Calculated properties

[r²SCAN] Ca₂ZrTiGe₂O₁₀ [P-1, triclinic]: net magnetization = 0.00 μB per atom
[HSE] calcite-type gallium borate: net magnetization = 0.00 μB per atom
[r²SCAN] MoAlGe [P3₂12, trigonal]: net magnetization = 0.00 μB per atom
[r2SCAN+rVV10] MgGa₂GeN₄ [I-42m, tetragonal]: net magnetization = 0.00 μB per atom
[r²SCAN] MgTa₃Ru₄ [Pmmm, orthorhombic] (remark: the magnetic order is undecided): net magnetization = 0.01 μB per atom
[r²SCAN] TiW3 [Fm-3m]: net magnetization = 0.00 μB per atom
[r²SCAN] Ag₃Mg₄F₁₂ [Im-3, cubic] (remark: the magnetic order is undecided): net magnetization = 0.05 μB per atom
[r²SCAN] lithium aluminum hexahydride [R-3, rhombohedral]: net magnetization = 0.00 μB per atom
[r²SCAN] Sc₂WC₂ [C2/c, monoclinic]: net magnetization = 0.00 μB per atom
[r²SCAN] Co₂Ga₂Ge [P-3m1, trigonal]: net magnetization = 0.00 μB per atom
[r2SCAN+U] Fe₁₇O₁₈ [P-1, triclinic]: net magnetization = 0.00 μB per atom
[r²SCAN] orthorhombic magnesium silicon nitride [Pna2₁, orthorhombic]: net magnetization = 0.00 μB per atom
[r2SCAN+U] MoO3 [P4/nmm]: net magnetization = 0.00 μB per atom
[r²SCAN] La₂Ni₃As₄ [P-4m2, tetragonal]: net magnetization = 0.00 μB per atom
[r²SCAN] Ti3Rh2In3 [P-62m]: net magnetization = 0.00 μB per atom
[HSE] HfZrO4 [P21]: net magnetization = 0.00 μB per atom